Calculations on Li₂Al₂CrO₅ (#12) with r2SCAN+U yield a largest atomic moment of 2.84 μB, a magnetisation of 0.00 T and a lead of parallel spins over the best other order of -568 meV per magnetic atom. With DFT-r2SCAN, we obtain for CrFeNi₂ (#2) a largest atomic moment of 3.15 μB, a magnetisation of 1.10 T and a size of the spin polarisation at Fermi level of 49 %. With r2SCAN+U, we obtain for Sr₃VO₅ (#62) a largest atomic moment of 0.69 μB, a magnetisation of 0.00 T and a lead of parallel spins over the best other order of -2 meV per magnetic atom. Calculations on CuNb2Br2F12 (P-1) with rev-vdW-DF2 (remark: the magnetic order is undecided) yield a largest atomic moment of 0.66 μB, a magnetisation of 0.03 T and a lead of parallel spins over the best other order of 0.0 meV per magnetic atom. With DFT-r2SCAN, we obtain for ZnMo₂O₅ (#9) a largest atomic moment of 0.37 μB and a magnetisation of 0.00 T. With DFT-r2SCAN, we obtain for Ir₄CuIn₄ (#44) (remark: the magnetic order is undecided) a largest atomic moment of 0.47 μB, a magnetisation of 0.00 T, a size of the spin polarisation at Fermi level of 0.00 % and a lead of parallel spins over the best other order of -2 meV per magnetic atom. Calculations on Mn₂Au₃Si (#129) with DFT-r2SCAN yield a largest atomic moment of 4.24 μB, a magnetisation of 0.00 T, a size of the spin polarisation at Fermi level of 0.00 % and a lead of parallel spins over the best other order of -73 meV per magnetic atom. Calculations on Th₂W₂O₇ (#227) with r2SCAN+U yield a largest atomic moment of 1.55 μB, a magnetisation of 0.00 T and a lead of parallel spins over the best other order of -43 meV per magnetic atom. With r2SCAN+rVV10, we obtain for TiP₃N₆ (#15) (remark: the magnetic order is undecided) a largest atomic moment of 0.70 μB, a magnetisation of 0.11 T and a lead of parallel spins over the best other order of 0.0 meV per magnetic atom. Calculations on CuMnGeO4 (Pnma) with r2SCAN+U yield a largest atomic moment of 4.17 μB, a magnetisation of 0.00 T and a lead of parallel spins over the best other order of -60 meV per magnetic atom. Calculations on Mn₄Si₃ (#220) with DFT-r2SCAN yield a largest atomic moment of 3.01 μB, a magnetisation of 1.47 T, a size of the spin polarisation at Fermi level of 21 % and a lead of parallel spins over the best other order of 33 meV per magnetic atom. With DFT-r2SCAN, we obtain for Li₂YFe₃Te₆ (#162) a largest atomic moment of 3.45 μB, a magnetisation of 0.00 T, a size of the spin polarisation at Fermi level of 0.00 % and a lead of parallel spins over the best other order of -58 meV per magnetic atom.